DFT results

## Rh_5/IrO2(110) (clean surface), lowest-energy non-flat-lying structure
r2SCAN+rVV10 results
remark: the thin slab distorts
shortest Rh-Rh distance in the cluster: 2.41 Å
closest contact with a surface O atom: 2.03 Å
net Bader charge of the cluster: 1.54 e
cluster net spin magnetic moment from Hirshfeld analysis: 3.0 μ_B
cluster–support adhesion energy, E_adh (gas-phase cluster fixed in the adsorbed geometry as reference, positive for binding): 10.89 eV